Simulation summary

Q: What does revTPSS give for HfVPt5NiSi8 [Pm] (remark: doubtful: it includes the strain energy of another functional's geometry)?
A: The energy of mixing from Hf2Pt5NiSi8 and V2Pt5NiSi8 in the Pm structure is -20.70 meV/atom.